{"formula": "orthorhombic Mo3ReS6Te2", "sg": "No. 44", "xc": "N12", "electronic DOS in a window of about ±0.4 eV centered on the Fermi energy [states/eV per atom]": 0.319}
{"formula": "Sb3Ga3N5As", "sg": "P3m1", "case": "at 2 GPa", "xc": "HSE06+D3(BJ)", "electronic DOS in a window of about ±0.4 eV centered on the Fermi energy [states/eV per atom]": 0.161}